First-principles data

vdW-DF2 gives Zr substituting for Ca in Ca4AlSn3 [C2/c] (1 in 16) (remark: doubtful: it includes the strain energy of another functional's geometry) a substitution energy of 1.61 eV.
HSE06 hybrid DFT gives SC16 GaAs a theoretical gap between filled and empty levels of 0.104 eV.